Simulation summary

- substitutional Sn at the Ni site of the Σ5 (310)[001] symmetric tilt grain boundary in CsCl-type NiAl, site of lowest segregation energy, one solute atom per 0.78 nm²: r²SCAN nearest Ni neighbor distance of the Sn solute 2.35 Å, nearest Al neighbor distance of the Sn solute 2.67 Å, net Bader charge of the Sn solute -0.43 e, Voronoi atomic volume of segregated Sn 15.6 Å³